DFT results

Ba6Au3SbAs2 in Immm was studied in optB88-vdW, where its energy of mixing from Ba2AuSb and Ba2AuAs in the Fm-3m structure equals 1.077 meV/atom. Ba6Au3Sb2As in Immm was studied in optB88-vdW, where its energy of mixing from Ba2AuSb and Ba2AuAs in the Fm-3m structure equals 0.807 meV/atom.